Crystal  Symmetry  Case  Functional  Remark  Result
COS/hydroxylated α-Al2O3(0001), bridging OH density 15.3 nm⁻²  -  associative (non-dissociative) adsorption at 0.73 nm⁻²  rev-vdW-DF2//r2SCAN+rVV10  not checked against measurements  adsorption energy E_ads (negative = exothermic) -0.30 eV
bare Ru(0001)  -  reaction N2H4 → NH2* + NH2* (dissociative adsorption), 1.01 nm² cell  r2SCAN+rVV10  -  ZPE shift of the forward reaction barrier, from the adsorbed state -0.11 eV; zero-point vibrational energy (ZPVE) correction to the TS energy, relative to the separated reactants -0.03 eV; ZPE shift of the initial-state adsorption energy (before reaction) 0.08 eV; ZPE correction to the reaction energy, separated reactants → product -0.03 eV
H_i defect in amorphous In-Ga-Zn oxide, cation ratio In:Ga:Zn = 2:2:1  -  q = +1, O–H group with O–Ga = 1.88, 1.96 Å and H···O = 1.85 Å to the next O  r²SCAN  a learned potential made the glass; this method's wavenumbers just missed their lab check  O-H stretching vibration wavenumber without anharmonic correction 3228 cm^-1; oxygen–hydrogen bond length 0.991 angstrom; Q_B(H) 0.62 e
Pca2₁ Hf0.5Zr0.5O2 with 6.25% Ge on the cation sites  -  (001) film, -3% biaxial strain, one Hf15Zr15Ge2O64 SQS  r2SCAN+rVV10  -  ρ 8.417 g/cm³; effective phonon frequency of the polar modes 334 cm^-1
isolated neutral Xe–Hg diatomic system  -  for the lowest-energy unrestricted determinant found  scalar-relativistic r2SCAN  -  number of unpaired electrons (n_α − n_β) at r = 0.9 Å 0.00; number of unpaired electrons (n_α − n_β) at r = 1 Å 0.00; number of unpaired electrons (n_α − n_β) at r = 1.1 Å 0.00; number of unpaired electrons (n_α − n_β) at r = 1.2 Å 0.00; number of unpaired electrons (n_α − n_β) at r = 1.3 Å 0.00; number of unpaired electrons (n_α − n_β) at r = 1.4 Å 0.00
fivefold site of ScF3(100)  -  ligand transfer F* + HCl → Cl* + HF, which hands Cl to a top Sc atom (originally bonded to 5 F), A = 1.62 nm² per surface cell  RPBE//r2SCAN+rVV10  r2SCAN+rVV10 missed its lab check on barriers; a barrierless path may exist; a higher saddle may lie on the way; a lower path may exist; the saddle covers only a later part of the step; the saddle may be that of another motion  activation barrier from the start of the path 0.73 eV; energy of the TS referenced to the separated reactants 0.38 eV; overall barrier including desorption (largest rise from any state to a later one) 0.73 eV
interstitial H near the interface of pseudomorphic Si0.5Ge0.5 on Si(001)  -  1.4 Å into the Si from interface 1, bonded to 2 Si at charge +1, bonded to 1 Si at charge -1, Fermi level at the VBM of Si0.5Ge0.5, against H2 molecules  HSE  one site in one model; not checked against measurements  formation energy (q = +1) 1.36 eV; formation energy (q = 0) 1.82 eV; formation energy (q = -1) 1.78 eV
bare CoSi2(111), ending in a Si-Co-Si trilayer  -  C atom (in C3H9Si; bonded to 3 H and Si; one of 3 alike) of reacted SiHMe3 (split into C3H9Si (on Co) and H (on Co and Si)), coverage 0.91 per nm²  RPBE ΔSCF on r2SCAN+rVV10 geometries  not checked against measurements; other products may be lower  core-level C 1s binding-energy shift (relative to C bonded to 3 H and Si in gaseous SiHMe3, after adding the adsorbate-free surface's work function) -1.72 eV
OH-terminated m-ZrO2(-111) (4.5 bridging OH nm⁻²)  -  O atom (in C7H12HfNO; bonded to H and Hf, and to Zr of the surface; accepting an H bond from O) of the adsorbed product of the step O-Hf(C5H5)(NMe2)2* + H2O → O-Hf(C5H5)(NMe2)(OH)* + HNMe2 (earlier: HfCp(NMe2)3 binds at O-H and loses NMe2 as HNMe2), areal coverage of 0.75 per square nanometer  r2SCAN on r2SCAN+rVV10 geometries  the product may have lower forms  ground-state partial charge on O from Bader analysis -1.32 e; QTAIM charge of O in the presence of the core hole, including the hole's charge -0.83 e; extra electrons in the adsorbate's Bader volumes with the core hole relative to the ground state (overestimate of charge transfer) 0.20
diamond cubic Si  Fd-3m  C on Si's site next to S on Si's site, charge +1, spin 1/2, about C3v symmetry, nucleus: S with 3 Si at 2.30 to 2.31 Å, part of the defect, 3.21 Å from the atom with the most spin  PBEsol on HSE06 geometries  sensitive to the k-mesh; the isotropic part lacks core polarization  ³³S Fermi contact hyperfine coupling 26.4 MHz; b(³³S) [A∥ = a + 2b] 0.23 MHz
gaseous RuCl4⁺  -  doublet, cation of: ruthenium tetrachloride  ωB97X-D3(BJ)  -  Ru–Cl distance (center to ligand) 2.114 angstrom; smallest angle between two Ru–Cl bonds at the same Ru atom 107 deg; θ_max(Cl–Ru–Cl) 111 deg
TiSi2  Fddd  free-standing 1.07 nm thick (001) film, with a the shortest axis and c the longest, 5 atomic layers, with 5.1 O atoms/nm² adsorbed in an ordered layer on the top face, 300 K, current along [1-10]  PBEsol on rescaled r2SCAN geometries  not checked against measurements  ballistic conductance normalised to width 5.37 G₀/nm; specific ballistic conductance G_b/A 0.392 ×10¹⁵ S/m²; specific ballistic conductance (G/A) divided by its bulk value 0.628; σ/σ_bulk (same constant τ) 0.321
a-SiO2 surface at a coverage of 4.1 OH/nm²  -  band of the wag of CH2 bonded to C and N (2 modes per cell) at the reacting site after the step O-H* + O-Hf(NEtMe)3* → (O)2Hf(NEtMe)2* + HNEtMe (earlier: Hf(NEtMe)4 binds at O-H and loses NEtMe as HNEtMe), A_cell = 1.5 nm²  GGA-PBEsol  not checked against measurements; one small patch, and a learned potential made the glass; the product may have lower forms; rough, from few k-points  IR band intensity per simulation cell (sum over both field directions parallel to the surface) 21 km/mol
ZnCl2 on the bare surface of amorphous InGaZnO4  -  associative (non-dissociative) adsorption at 0.86 nm⁻²  ωB97M-V//r2SCAN+rVV10  not checked against measurements; one small patch, and a learned potential made the glass  adsorption energy E_ads (negative = exothermic) -2.93 eV
missing O atom with H added, near the boundary of amorphous SiO2 on amorphous InGaZnO4 (model 2)  -  0.5 Å into the a-InGaZnO4 from interface 1  r²SCAN  one site in one model; includes a wider rearrangement of the stack; not checked against measurements  binding energy of H relative to a free H atom (positive if bound), charge state +1 before and after binding 3.46 eV
monoclinic HfO2  P21/c  (Cu_i–Si_Hf) defect complex, charge -1, C1 symmetry, local vibrational mode: the highest of 2, mainly a stretch of O-Si  RPBE at r2SCAN's lattice  its lab check passed, but had no case like this; may lie within the host's longitudinal optical band  vibrational frequency in the harmonic approximation 842 cm^-1
isolated neutral O–In diatomic system  -  lowest-energy state found, classical scattering from the repulsive branch, as a function of c.m. collision energy  scalar-relativistic MP2  not checked against measurements  transport cross section at 100 eV 2.98 Å²; transport cross section at 300 eV 1.75 Å²; transport cross section at 1000 eV 0.874 Å²; transport cross section at 3000 eV 0.399 Å²
the gas-phase dissociation SeH(vinyl)⁻ → Se(vinyl)⁻ + H  -  -  ωB97M-V//ωB97X-D3(BJ)  not checked against measurements; the ion is at best metastable  energy change on dissociation at 0 K 0.26 eV
Cu  Fm-3m  substitutional Ru on the Cu site at the (111) intrinsic stacking fault  PBEsol on r2SCAN geometries  not checked against measurements  segregation energy at the site closest to the fault plane (negative = bound) 0.038 eV; E_seg at the most stable site near the fault, negative for binding -0.015 eV
zinc-blende CSi  -  Hf_C defect, zero net charge, vacancy-interstitial-type complex with hafnium off-center, concentration 1x10^20 cm^-3  HSE06 (partly with r2SCAN force constants) + T-matrix and Boltzmann transport  the same calculation in r2SCAN missed its lab check; may not be converged in the phonon mesh; from a small supercell, whose images affect the defect strongly  lattice thermal conductivity (T = 300 K, boundary mean free path Λ_b = 20 nm) 25.2 W m-1 K-1; lattice thermal conductivity (T = 300 K, boundary mean free path Λ_b = 100 nm) 46.2 W m-1 K-1; lattice thermal conductivity (T = 300 K, boundary mean free path Λ_b = 1000 nm) 64.5 W m-1 K-1
reaction of H2SO4 with Si(OH)3–OSi(OH)3 (model compound for SiO2) that cleaves the Si–O linkage in aqueous solution  -  extra explicit H2O: 3, etchant: 1 mol/L, preassociated, mechanism: associative  r2SCAN-D4/SMD//B3LYP-D4  this method missed its lab check  Gibbs free energy of the reactant complex relative to the separated reactants at 25 °C 3.0 kJ/mol; G(TS1) − G(separated reactants) for Si–O bond formation with H transfer at 25 °C 53.8 kJ/mol; free-energy difference at 25 °C (first intermediate, an adduct, minus separated reactants) 48.5 kJ/mol; ΔG‡(TS2, H transfer) measured from the separated reactants at 25 °C 55.0 kJ/mol; G(INT2, adduct) − G(separated reactants) at 25 °C 53.9 kJ/mol; ΔG of the product complex vs. separated reactants (25 °C) 25.0 kJ/mol
H2O on the clean W-terminated WC(0001) surface  -  associative (non-dissociative) adsorption at 1.14 nm⁻²  r2SCAN+rVV10  this method missed its lab check  adsorption energy E_ads (negative = exothermic) -0.84 eV
pseudomorphic Ag on Pd(111)  -  -  r2SCAN+rVV10  -  misfit strain ε_m of the film, referenced to its own fcc (111) (tensile positive) -4.6 %
the reaction Rh(Me-amd)(CO)2* + H* → Rh(CO)2* + HMe-amd* on Al/Rh-terminated RhAl(110)  -  HMe-amd: N,N'-dimethylacetamidine, Me-amd: N,N'-dimethylacetamidinate  harmonic transition-state theory on rev-vdW-DF2  this method missed its lab check on barriers; the saddle is only one stage's, and another may be higher; DFT didn't follow the whole path  log10 k_fwd (s⁻¹ per site, unit coverages) at 200 °C 1.6; log10 k_fwd (s⁻¹ per site, unit coverages) at 300 °C 3.7; log10 k_fwd (s⁻¹ per site, unit coverages) at 400 °C 5.2; log10 of the reverse rate coefficient in s⁻¹ per surface site at 300 °C, for unit coverages of the reacting species 3.9